Calculated properties

formula & symmetry & theory & result \\
\hline
ordered Al2Sn0.5Si0.5S & I-4 & r²SCAN & m_e* 0.35 m₀ \\
Sc2InYB2N6 & Cm & HSE & calculated band gap 1.5 eV \\
CuAgPt2 & P4mm & r2SCAN-L & density of states N(E) averaged over approximately E_F ± 0.2 eV 0.778 states/eV per atom; ⟨v_F⟩ 4.351 10⁵ m/s \\
CdSnPb2Se4 & Pm & MACE-MPA-0 (machine-learned potential) & formation enthalpy -0.4 eV atom⁻¹ \\